DFT results

We ran revPBE on body-centered cubic Al and found that its N(E) within ~0.2 eV of E$_F$ is 0.436 states/eV per atom and its mean magnitude of the group velocity on the Fermi surface is 15.85 10⁵ m/s.
When a sheet of AsCl3 is calculated with LDA, the direction-averaged hole mass m$_h$ (harmonic mean) is 2.646 m₀.
We ran MACE-MPA-0 (machine-learned potential) on IrPdNi₆Si₈ (Pm) and found that its formation energy from the elements is -0.5 eV atom⁻¹.
We ran PBE on zincblende GaN (F-43m, No. 216) (at 4 GPa) and found that its computed lowest direct band-gap energy E$_{dir}$ is 1.688 eV. As measured, GaN (zincblende, F-43m) at ambient pressure has a band gap of 3.3 eV (0 K, direct).
When Hg3SeTe2 (P-3m1) is calculated with PBEsol, the mean atomic volume is 26 Å³ per atom.
When Co2Mg11 (I-43m) is calculated with SevenNet-l3i5 (machine-learned potential), the formation energy from the elements is 0.1 eV atom⁻¹.
When Cd2STe (P3m1) is calculated with PBEsol, the mass density is 5.447 g/cc, the mean NN distance is 2.600 Å, the lattice parameter a is 4.352 Å, the c lattice constant is 7.148 Å and the mean distance d$_{avg}$ of the 4 nearest atoms from the Cd site is 2.676 Å.
We ran PBEsol on Sr2ZrSnO6 (P4/m) (+1% biaxial strain in the (110) plane) and found that its mean atomic volume is 14 Å³ per atom.